Sr6ScCr(BO3)6 in R-3, rhombohedral was studied in r²SCAN+U, where its rms displacement along one axis at 0 K (Sr) equals 0.040 Å, its rms displacement along one axis at 0 K (Sc) equals 0.041 Å, its rms displacement along one axis at 0 K (Cr) equals 0.036 Å, its rms displacement along one axis at 0 K (B) equals 0.052 Å and its rms displacement along one axis at 0 K (O) equals 0.057 Å.

Within r²SCAN, Sc2Ni2Sn in P4/mbm is found to have a rms displacement along one axis at 0 K (Sc) of 0.047 Å, a rms displacement along one axis at 0 K (Ni) of 0.048 Å and a rms displacement along one axis at 0 K (Sn) of 0.037 Å.

Within r²SCAN, CaCuGe2O6 in P21/c, monoclinic is found to have a rms displacement along one axis at 0 K (Ca) of 0.050 Å, a rms displacement along one axis at 0 K (Cu) of 0.041 Å, a rms displacement along one axis at 0 K (Ge) of 0.035 Å and a rms displacement along one axis at 0 K (O) of 0.057 Å.

Within r²SCAN, CeHf7O16 (cerium hafnium oxide) in P-1, triclinic is found to have a rms displacement along one axis at 0 K (Ce) of 0.029 Å, a rms displacement along one axis at 0 K (Hf) of 0.027 Å and a rms displacement along one axis at 0 K (O) of 0.054 Å.

MgFeRhO4 (magnesium iron rhodium oxide) in P4122, tetragonal was studied in r²SCAN+U, where its rms displacement along one axis at 0 K (Mg) equals 0.049 Å, its rms displacement along one axis at 0 K (Fe) equals 0.040 Å, its rms displacement along one axis at 0 K (Rh) equals 0.030 Å and its rms displacement along one axis at 0 K (O) equals 0.052 Å.

LiNbO3-type PbZnO3 in R3c was studied in r²SCAN, where its rms displacement along one axis at 0 K (Pb) equals 0.028 Å, its rms displacement along one axis at 0 K (Zn) equals 0.043 Å and its rms displacement along one axis at 0 K (O) equals 0.057 Å.

MgPd3O6 in Cmmm was studied in r²SCAN, where its rms displacement along one axis at 0 K (Mg) equals 0.059 Å, its rms displacement along one axis at 0 K (Pd) equals 0.029 Å and its rms displacement along one axis at 0 K (O) equals 0.050 Å.

Within r²SCAN, MgIn2TiO6 (magnesium indium titanium oxide) in R3, rhombohedral is found to have a rms displacement along one axis at 0 K (Mg) of 0.050 Å, a rms displacement along one axis at 0 K (In) of 0.033 Å, a rms displacement along one axis at 0 K (Ti) of 0.039 Å and a rms displacement along one axis at 0 K (O) of 0.054 Å.

Within r²SCAN+rVV10, ZnBr2 (zinc bromide) in I41/acd, tetragonal is found to have a rms displacement along one axis at 0 K (Zn) of 0.053 Å and a rms displacement along one axis at 0 K (Br) of 0.054 Å.

Within r²SCAN, CuAlO(AsO4) in P21/c is found to have a rms displacement along one axis at 0 K (Cu) of 0.042 Å, a rms displacement along one axis at 0 K (Al) of 0.044 Å, a rms displacement along one axis at 0 K (As) of 0.036 Å and a rms displacement along one axis at 0 K (O) of 0.058 Å.